DFT results

AsTe in Fm-3m, -0.5% biaxial strain in the (111) plane / PBE (remark: doubtful) / N(E) within ~0.2 eV of EF: 0.572 states/eV per atom / average band velocity magnitude at EF: 14.29 10⁵ m/s
PtPdSi₂ in Pmn2₁ / AM05 / N(E) within ~0.2 eV of EF: 0.230 states/eV per atom
MnP-type PdSn / PBEsol / N(E) within ~0.2 eV of EF: 0.241 states/eV per atom
cubic niobium nitride / revPBE / N(E) within ~0.2 eV of EF: 0.464 states/eV per atom / average band velocity magnitude at EF: 8.366 10⁵ m/s